compound; space group; case; functional; remark; result
As2FeZr6; P-62m, hexagonal; P_As center, site fraction 1/6; MS1; -; density of states within about 0.4 eV of the Fermi energy 0.884 states/eV per atom
InLiNiZr; F-43m, cubic; V_Zr^0 center, 32 atoms per supercell, pure elements as reference; AM05; doubtful: it includes the strain energy of another functional's geometry; formation energy E_f 2.01 eV
Hg2ZnSTe2; I-4m2; (100) surface, 8.7 Å film; HSE06; doubtful: it includes the strain energy of another functional's geometry; γ_surf 0.16 J/m^2
CNiPtY2; P4/mmm, tetragonal; Au_Ni center, site fraction 1/6; PBEsol; -; energy of substitution 0.90 eV
AgBaGaMg2; I4mm, tetragonal; (100)-oriented surface, film thickness 4.7 Å; PBEsol; doubtful; density of states within about 0.2 eV of the Fermi energy 0.768 states/eV per atom
Pt3Ru4; I4/mmm, tetragonal; (110)-oriented surface, film thickness 5.7 Å; HSE06; -; calculated bandgap energy 0.00 eV
Hf2S3Se3Zr; P31m, trigonal; -; r²SCAN; -; direction-averaged hole mass m_h (harmonic mean) 0.324 m₀
C14 Laves phase KNa2; -; Na_i^0 center, 36 atoms/cell; BLYP; -; density of states within about 0.4 eV of the Fermi energy 0.534 states/eV per atom
Al3Nb2Ru6Ti; I4/mmm, tetragonal; Ru_Nb^0 center, 24 atoms per supercell, pure elements as reference; GAM; doubtful: it includes the strain energy of another functional's geometry; formation energy E_f 1.92 eV
ordered Cd0.8Zn0.2S; I-4, tetragonal; -; PBEsol; -; calculated bandgap energy 1.16 eV
Ba2Rh3PdSb4; C222; As substituting for Sb (site 2 of 3), 1 in 12; PBEsol; -; energy of substitution 0.04 eV
BiInTi6; Pm-3, cubic; He_i^0 center, 32 atoms/cell; BEEF-vdW; -; density of states within about 0.4 eV of the Fermi energy 1.473 states/eV per atom
Li4PtO4; I4/m; -; PBEsol; -; volume per atom 9.6 Å^3/atom
Ni5Si2; Cccm, orthorhombic; (010)-oriented surface, film thickness 11.0 Å; LDA; -; WF 4.69 eV
Ag4Cu; Pmmm, orthorhombic; -; HSE06; -; calculated bandgap energy 0.00 eV
Mn2GeI6; P-31m; neutral Cu interstitial, 27-atom cell, from the pure elements; r²SCAN+rVV10; not the ground state; formation energy E_f 2.11 eV
TiTaWRu; P4mm; Mn substituting for Ti, 1 in 8; PBEsol; -; "density of states within about 0.4 eV of the Fermi energy 0.604 states/eV per atom; spin polarization around the Fermi energy 6.21 %; total spin moment m_s of the cell 0.693 μ_B; largest on-site spin moment 1.033 μ_B"
La5YIn6; Immm; (010) surface, 7.7 Å film; r²SCAN; -; density of states within about 0.2 eV of the Fermi energy 0.788 states/eV per atom
Au2La3Si4; C2/m, monoclinic; (010)-oriented surface, film thickness 4.2 Å; PBEsol; -; γ_surf 1.31 J/m^2
FePt8; -; (100) slab, thickness ≈ 8 Å, indexed as {110} in the underlying cubic cell; r²SCAN; doubtful; WF 5.18 eV
ordered SrS0.2Se0.8; I4/mmm, tetragonal; (100)-oriented surface, film thickness 6.5 Å; HSE06; -; calculated E_g^dir 1.842 eV
D022 Pt3V; -; -; PBEsol+DMFT; -; "largest persistent d-electron local moment in the paramagnet 0.647 μ_B; highest instantaneous on-site magnetic moment of the d electrons 1.969 μ_B"
MgO6Si2Sn; R3, rhombohedral; two-dimensional (2D) nanosheet, N = 2 layers; rev-vdW-DF2; -; direction-averaged hole mass m_h (harmonic mean) 8.839 m₀
Ba2NSbZn; P21/m, monoclinic; -; MACE-MPA-0 (machine-learned potential); -; volume per atom 28.9 Å^3/atom
T′-La2CuO4; I4/mmm; Ca substituting for Cu, 1 in 5; r²SCAN; -; "a 4.052 Å; c-axis lattice parameter 12.46 Å; ⟨d⟩ from the doped site to its 4 NNs 2.238 Å; ΔV/V (per-atom volumes) 1.740 %"
Mo3Ta4; R-3m, rhombohedral; Hf_Ta center (site 1 of 2), site fraction 1/16; AM05; doubtful: it includes the strain energy of another functional's geometry; energy of substitution 0.53 eV
In2Sc3Se6; -; (010) slab, about 12 Å thick, orientation given in the ordered crystal's axes, with gallium in place of the outermost indium; HSE06; -; WF 5.25 eV
Ca3Mg4; I4/mmm, tetragonal; -; PBEsol; doubtful; density of states within about 0.2 eV of the Fermi energy 0.608 states/eV per atom
Al3MgSr; I-4m2, tetragonal; -; HSE06; -; density of states within about 0.4 eV of the Fermi energy 0.247 states/eV per atom
AgAlHfPd; F-43m, cubic; (110)-oriented surface, film thickness 11.4 Å; HSE06; -; calculated bandgap energy 0.00 eV
Mg3InAlO6; R3m; neutral Mg vacancy (site 3 of 3), 33-atom cell; PBEsol; -; "total spin moment m_s of the cell 1.995 μ_B; largest on-site spin moment 0.432 μ_B"
In3La3Rh2; P31m, trigonal; La_In^0 center, 24 atoms/cell; r²SCAN; -; density of states within about 0.4 eV of the Fermi energy 0.700 states/eV per atom